DFT results

ZnSeO3 (space group Pnma), Ca substituting for Zn, 1 in 8 by DFT (r2SCAN) => cell parameter a 6.001 Å, b-axis length 7.758 Å, c lattice constant 5.077 Å, mean dopant-site bond length (CN = 6) 2.340 Å, ΔV_atom/V_atom 3.143 %
TaMn2Ge (space group P4/mmm), lead-for-tantalum substitution (Pb_Ta), 1/8 substitution by DFT (LDA) (remark: doubtful: it includes the strain energy of another functional's geometry) => energy of substitution 3.55 eV
Sc2Mn2PbSi (space group Imma) by r2SCAN+rVV10 => E_form -0.45 eV per atom
CoNi2Ga6 (space group P-3m1) by DFT (r2SCAN) => cell parameter a 3.998 Å, c lattice constant 9.614 Å, ρ_calc 7.419 g cm⁻³, mean nearest-neighbor separation 2.423 Å, smallest interatomic separation 2.410 Å
Nb3Mo5 (space group Im-3m) by PBEsol+DMFT => largest lasting magnetic moment of any d shell in the paramagnetic regime 0.089 Bohr magnetons, maximum instantaneous local moment of a d shell 1.766 Bohr magnetons
rock-salt GaN (space group Fm-3m), Al substituting for Ga, 12.5% Al by hybrid DFT (HSE06) => cell parameter a 4.189 Å, mean dopant-site bond length (CN = 6) 2.067 Å, ΔV_atom/V_atom -1.445 %
HfNi2As2 (space group P-3m1), (11-20) surface, 3.9 Å film by MS1 => WF 4.68 eV
Ta2Mo2CN (space group P-3m1) by MACE-MPA-0 (machine-learned potential) => isotropic shear modulus μ (Hill approximation) 70.54 GPa, VRH-averaged elastic modulus E 195.2 GPa, second-order elastic constant C11 405.3 GPa, second-order elastic constant C12 151.5 GPa, second-order elastic constant C13 247.0 GPa, second-order elastic constant C33 464.2 GPa
Sc3PdO (space group I4/mcm), (100) surface, 6.0 Å film by DFT (r2SCAN) => mean nearest-neighbor separation 2.276 Å, film thickness measured between the outermost atomic centers 5.086 Å, smallest interatomic separation 2.123 Å
RhAl6Ge2 (space group P-62m) by DFT-PBEsol => second-order elastic constant C33 168.3 GPa, second-order elastic constant C44 52.62 GPa, isotropic Poisson ratio (VRH) 0.259, longitudinal wave velocity of the polycrystalline aggregate 6.143 km/s, transverse elastic wave velocity in the polycrystal 3.506 km/s, Debye temperature ΘD from the average sound velocity 457.5 K
Bi2Sb4STe8 (space group Cm), 2D slab, 1-layer slab by r2SCAN+D3(BJ) => E_form -0.13 eV per atom
HfVS2Se2 (space group Cm) by HSEsol => calculated bandgap 0.00 eV
Li3MgW2Pd18 (space group I4mm) by MACE-MPA-0 (machine-learned potential) => bulk modulus B0 130 GPa
Li2BaCaP2 (space group P-3m1), Sr substituting for Ba, 1 in 4 by vdW-DF3-opt1 => energy of substitution -0.06 eV
Co3Tl2O8 (space group C2/m) by DFT-PBEsol => V/N 11.0 A^3/atom
MgIn6Sn2(11-20) (space group P-3m1), 5.2 Å thick layer by DFT (r2SCAN) (remark: doubtful) => DOS within ~0.2 eV of EF 0.456 states/eV per atom
chalcopyrite ZnSnP2 (space group I-42d), Hf substituting for Sn, 1 in 8 by hybrid DFT (HSE06) => calculated largest Eg near the Fermi energy 1.787 eV, calculated E_gap (HOMO-LUMO) 1.787 eV [measured: undoped ZnSnP2 (I-42d): band gap = 1.66 eV]
InGa4As3Sb2 (space group R3m) by PET-OMAD-S (machine-learned potential) => bulk modulus B0 54 GPa
Sr4SnO6 (space group R-3c) by DFT-PBEsol => median of the energy distribution of optical transitions 8.299 eV
PdCuZn2 (space group P4/mmm), neutral palladium vacancy defect (Vac_Pd), supercell size: 32 atoms, reference: pure elements by DFT (LDA) (remark: doubtful: it includes the strain energy of another functional's geometry) => ΔEf 2.41 eV
Ca2Rh2In7Sn (space group P1), short dopant–dopant distance by optB88-vdW (remark: doubtful: it includes the strain energy of another functional's geometry) => pair binding energy (negative = bound) 0.235 eV
NaLiZnSe2 (space group C2/m), (010) surface, 8.1 Å film by DFT (r2SCAN) => E_vac − E_VBM 5.04 eV
LaPt4Pd (space group P-6m2), lithium-for-palladium substitution (Li_Pd), 1/6 substitution by hybrid DFT (HSE06) => energy of substitution -0.49 eV
InAl3P2Sb2(11-20) (space group P3m1), 4.2 Å thick layer by hybrid DFT (HSE06) => γ_surf 0.49 J m⁻²